Q: What does MACE-MPA-0 (machine-learned potential) give for Cu substituting for Mn in MnCo2Al (Fm-3m) (1 in 8)?
A: The substitutional energy is 0.8 eV.

Q: What does DFT-PBEsol give for Cd substituting for In (site 3 of 3) in In5Al2As7 (I-4m2) (1 in 10)?
A: The substitutional energy is 0.9 eV.

Task: estimate the DFT-PBEsol result for Ga substituting for Al (next to 8 Al, 2 Sc and 2 Ti) in ScTiAl6 (P4/mmm) (1 in 24).
Answer: substitutional energy -0.1 eV

Q: What does rVV10 give for vanadium at the Ta position (site 1 of 2) in 4Hb-S2Ta (1/12 substitution)?
A: The substitutional energy is 0.3 eV.

Task: estimate the PET-MAD-S 1.6 (machine-learned potential) result for Sr substituting for Mo in MoP (P3m1) (1 in 18).
Answer: substitutional energy 2.9 eV

Task: estimate the DFT-r2SCAN result for S at the Br position (S_Br) in Ag3Br2Cl2 (P-1, #2) (1/10 substitution).
Answer: substitutional energy 1.5 eV

Q: What does r2SCAN-L give for Sn at the Si position (Sn_Si) in Mg2O4Si (Cmc2_1, #36) (1/6 substitution) (remark: doubtful: it includes the strain energy of another functional's geometry)?
A: The substitutional energy is 3.3 eV.

Q: What does r2SCAN+rVV10 give for Li substituting for Hf (4-fold site) in Hf3Ge2 (P4/mbm) (1 in 18) (remark: doubtful: it includes the strain energy of another functional's geometry)?
A: The substitutional energy is 1.3 eV.

Task: estimate the DFT-PBEsol result for Zn substituting for Ni (next to 4 Al and 8 Ni) in Ni5Al3 (Cmmm) (1 in 20).
Answer: substitutional energy 0.4 eV

Task: estimate the DFT-r2SCAN result for Al at the Ga position (Al_Ga) (site 4 of 6) in Ga2PSb (P1, #1) (1/12 substitution).
Answer: substitutional energy -0.2 eV

Q: What does DFT-r2SCAN give for Zn at the Cu position (Zn_Cu) in sulvanite-type Cu3Se4V (1/12 substitution)?
A: The substitutional energy is 0.0 eV.

Q: What does r2SCAN+rVV10 give for K at the Cs position (K_Cs) in BCsF4 (Pnma, #62) (1/4 substitution)?
A: The substitutional energy is 0.2 eV.

Q: What does DFT-HSE06 give for Ta at the Nb position (Ta_Nb) (site 5 of 5) in AsNb2P (C2, #5) (1/16 substitution) (remark: doubtful: it includes the strain energy of another functional's geometry)?
A: The substitutional energy is 0.2 eV.

Q: What does DFT-PBEsol give for As at the S position (As_S) (site 1 of 2) in Ag2Al2S3Te (C2, #5) (1/12 substitution)?
A: The substitutional energy is 2.0 eV.

Q: What does DFT-PBEsol give for N at the P position (N_P) (site 1 of 2) in As3In6P2Sb (P3m1, #156) (1/6 substitution)?
A: The substitutional energy is 1.5 eV.

Task: estimate the DFT-PBEsol result for Al at the Si position (Al_Si) (4-fold site) in Pt2PuSi2 (Cmme, #67) (1/12 substitution) (remark: not the ground state).
Answer: substitutional energy 0.0 eV

Task: estimate the optPBE-vdW result for B at the N position (B_N) (site 2 of 4) in CN4NbW4 (P3m1, #156) (1/16 substitution) (remark: doubtful: it includes the strain energy of another functional's geometry).
Answer: substitutional energy -1.4 eV

Task: estimate the DFT-r2SCAN result for Zn at the Ni position (Zn_Ni) in half-Heusler NiSnU (1/8 substitution) (remark: doubtful: the cells may be in different spin or electronic states, so their differences needn't come from the stated change).
Answer: substitutional energy -0.8 eV

Q: What does DFT-HSE06 give for W at the Mn position (W_Mn) in CrFeGaMn (F-43m, #216) (1/8 substitution) (remark: doubtful: it includes the strain energy of another functional's geometry)?
A: The substitutional energy is 0.2 eV.

Task: estimate the DFT-r2SCAN result for Se at the As position (Se_As) (site 7 of 8) in As4BGaIn2 (Pm, #6) (1/16 substitution) (remark: doubtful).
Answer: substitutional energy -0.1 eV

Task: estimate the DFT-PBEsol result for Co at the Cd position (Co_Cd) in hexagonal CdTe (1/18 substitution).
Answer: substitutional energy 1.7 eV

Task: estimate the DFT-PBEsol result for Hf at the Ta position (Hf_Ta) in Ni5Ta (Cmmm, #65) (1/6 substitution) (remark: doubtful: two programs disagree under PBEsol).
Answer: substitutional energy -0.3 eV

Task: estimate the DFT-PBEsol result for Cl substituting for S in SnSSe (F-43m) (1 in 16) (remark: doubtful).
Answer: substitutional energy -1.0 eV

Q: What does DFT-PBEsol give for Ge at the P position (Ge_P) (site 2 of 2) in La4P3Sb (Pmmm, #47) (1/12 substitution)?
A: The substitutional energy is 1.9 eV.